{"formula": "HfF4(100)", "case": "reaction Hf* + 4 F* + HCl(g) → Hf vacancy + HfF3Cl(g) + HF(g) at a top Hf atom (originally bonded to 6 F), 1.52 nm² cell", "xc": "rev-vdW-DF2//r²SCAN+rVV10", "remark": "r2SCAN+rVV10 missed its lab check on which materials etch", "overall reaction energy per atom removed [eV]": 2.90}
{"formula": "bulk ZnF2", "sg": "P42/mnm", "case": "etch reaction ZnF2(s) + HNMe2(g) → ZnF(NMe2)(g) + HF(g)", "xc": "HSE06-D3(BJ)//r²SCAN+rVV10", "remark": "only r2SCAN+rVV10 has a lab check's verdict", "overall reaction energy per atom removed [eV]": 3.12}